Simulation summary

Compound & Space group & System & Functional & Remark & Energy of substitution [eV] \\
\hline
cuprite (Cu$_{2}$O) & - & point defect $\mathrm{F_{O}}$, 1/8 substitution & PBEsol & doubtful & 1.3 \\
ordered ZrS$_{0.5}$Se$_{0.5}$Te & P3m1, trigonal & point defect $\mathrm{As_{Te}}$ (site 1 of 2), 1/8 substitution & r2SCAN & doubtful: it includes the strain energy of another functional's geometry & 0.9 \\
ZrWN$_{2}$ & P3, trigonal & point defect $\mathrm{Ti_{Zr}}$ (3-fold site), 1/9 substitution & r2SCAN & doubtful: it includes the strain energy of another functional's geometry & 0.1 \\
SnGe$_{2}$Sb$_{2}$Te$_{6}$ & Cm, monoclinic & point defect $\mathrm{Cu_{Ge}}$ (site 1 of 2), 1/6 substitution & PET-MAD-S 1.6 (machine-learned potential) & doubtful: it includes the strain energy of another functional's geometry & 0.1 \\
cubic perovskite KZnF$_{3}$ & Pm$\bar{3}$m, cubic & point defect $\mathrm{Ag_{Zn}}$, 1/8 substitution & r2SCAN & - & 4.5 \\
ordered Si$_{0.125}$Ge$_{0.875}$ & P3m1, trigonal & point defect $\mathrm{Al_{Ge}}$ (site 5 of 7), 1/28 substitution & r2SCAN & doubtful: it includes the strain energy of another functional's geometry & 0.2 \\
Pt$_{5}$Ga$_{3}$ & Cmmm, orthorhombic & point defect $\mathrm{Si_{Ga}}$ (next to 2 Ga and 10 Pt), 1/12 substitution & MACE-MPA-0 (machine-learned potential) & - & 0.3 \\
ordered Ta$_{0.8}$Nb$_{0.2}$N & P$\bar{6}$m2, hexagonal & point defect $\mathrm{Zr_{Nb}}$, 1/4 substitution & r2SCAN & - & -0.2 \\
CuAl2-type Ta$_{2}$Ni & - & point defect $\mathrm{Zn_{Ni}}$, 1/8 substitution & AM05 & doubtful: it includes the strain energy of another functional's geometry & 1.0 \\
ordered Zr$_{0.5}$Ti$_{0.5}$S$_{1.5}$Se$_{0.5}$ & P3m1, trigonal & point defect $\mathrm{Bi_{Se}}$, 1/4 substitution & LDA & doubtful: it includes the strain energy of another functional's geometry & 1.9 \\
ordered In$_{0.75}$Ga$_{0.25}$Se$_{0.75}$S$_{0.25}$ & P3m1, trigonal & point defect $\mathrm{As_{S}}$, (0001) biaxial strain ε$_{∥}$ = -3% (ordered-cell indexing), 1 of 4 sublattice sites & PBE+D3(BJ) & - & 2.0 \\
ordered MoS$_{1.5}$Te$_{0.5}$ & P$\bar{6}$m2, hexagonal & point defect $\mathrm{As_{Te}}$, 1/6 substitution & LDA & doubtful: it includes the strain energy of another functional's geometry & -0.2 \\
GaAl$_{5}$As$_{6}$ & Pmm2, orthorhombic & point defect $\mathrm{P_{As}}$ (site 2 of 4), 1/12 substitution & PBE & doubtful: it includes the strain energy of another functional's geometry & -0.2 \\
zinc blende ScN & - & point defect $\mathrm{Cd_{Sc}}$, 1/16 substitution & PBEsol & - & 5.6 \\
Sc$_{2}$Ge$_{2}$S$_{5}$ & P$\bar{3}$m1, trigonal & point defect $\mathrm{Mg_{Sc}}$, 1/8 substitution & optB88-vdW & doubtful: it includes the strain energy of another functional's geometry & 2.6 \\
SnSi & F-43m & B substituting for Sn, 1 in 16 & PBEsol & - & 0.6 \\